First-principles data

HSE06 hybrid DFT run on baddeleyite-type HfO2, F at the O position neighboring the O vacancy, on the O site with 3 Hf neighbours at a mean 2.08 Å and the O site with 3 Hf neighbours at a mean 2.08 Å, net spin 0 μB at charge +3 and 1 μB at charge +2 (remark: the pair isn't bound at some charges; such barriers missed their lab check, and real ones can be far lower) finished: Eb,n (classical, CC diagram, q = +3 before capture) = 0.20 eV, electron capture barrier from Marcus theory (initial charge state +3) = 0.16 eV